Calculated properties

Task: estimate the r2SCAN+rVV10 result for CuAu-type AIS (elements: metals).
Answer: energy of the cheapest swap of two unlike atoms 1.06 eV

Task: estimate the r2SCAN+rVV10 result for CuAl$_2$AsSe$_2$ (I-4m2).
Answer: energy of the cheapest swap of two unlike atoms 0.74 eV

Q: What does DFT (r2SCAN) give for chalcopyrite CuBSe$_2$?
A: The energy of the cheapest swap of two unlike atoms is 2.21 eV.

Q: What does DFT (r2SCAN) give for AgCuHgSnSe$_4$ (I-4) (elements: metals)?
A: The energy of the cheapest swap of two unlike atoms is 0.10 eV.

Q: What does DFT (r2SCAN) give for Tb$_6$AuSb$_5$ (C2/m) (elements: metals)?
A: The energy of the cheapest swap of two unlike atoms is -0.18 eV.

Q: What does DFT (r2SCAN) give for spinel Lu$_2$MgSe$_4$?
A: The energy of the cheapest swap of two unlike atoms is 1.14 eV.

Q: What does r2SCAN+rVV10 give for BiScTe$_3$ (R3m)?
A: The energy of the cheapest swap of two unlike atoms is 0.08 eV.

Task: estimate the DFT (r2SCAN) result for V4Mo3Al (Im-3m) (elements: metals).
Answer: energy of the cheapest swap of two unlike atoms 0.25 eV

Task: estimate the DFT (r2SCAN) result for hexagonal MnPtGa (P6$_3$/mmc).
Answer: energy of the cheapest swap of two unlike atoms 1.27 eV

Task: estimate the DFT (r2SCAN) result for Mn6Si2B (P-62m).
Answer: energy of the cheapest swap of two unlike atoms 1.32 eV

Task: estimate the DFT (r2SCAN) result for thallium bismuth telluride (TlBiTe$_2$) (R-3m).
Answer: energy of the cheapest swap of two unlike atoms 1.18 eV

Task: estimate the DFT (r2SCAN) result for Ba$_2$AgInO$_4$ (P4/mmm).
Answer: energy of the cheapest swap of two unlike atoms 3.13 eV

Q: What does DFT (r2SCAN) give for AlTaN$_2$ (P6$_3$/mmc) (elements: metals)?
A: The energy of the cheapest swap of two unlike atoms is 3.97 eV.

Q: What does DFT (r2SCAN) give for Re$_2$Fe$_3$Al$_4$ (C2/m)?
A: The energy of the cheapest swap of two unlike atoms is 0.23 eV.

Q: What does DFT (r2SCAN) give for CsHgTe (Immm)?
A: The energy of the cheapest swap of two unlike atoms is 1.30 eV.

Task: estimate the DFT (r2SCAN) result for ZrNiSb (F-43m) (elements: metals) (remark: another defect is cheaper).
Answer: energy of the cheapest swap of two unlike atoms 3.03 eV